DFT results

## amorphous-phase InGaZnO₄, In atom (neighbours O at 2.03, 2.10, 2.12, 2.17 and 2.24 Å; nearest metal Ga at 2.96 Å; 4.79 Å from the defect) at an O vacancy (charge +1; the missing O was bonded to 1 In, 1 Ga and 2 Zn; nearest metals Ga at 1.8 Å, Zn at 2.1 Å, Zn at 2.1 Å, In at 2.7 Å and In at 3.2 Å)
LAK on r²SCAN geometries results
remark: not checked against measurements; a learned potential made the glass; the isotropic part lacks core polarization; this form is never the stable one in HSE06
isotropic ¹¹⁵In hyperfine coupling: 47.1 MHz
principal ¹¹⁵In hyperfine value (smallest in size): 45.4 MHz
principal ¹¹⁵In hyperfine value (middle in size): 45.5 MHz
principal ¹¹⁵In hyperfine value (largest in size): 50.3 MHz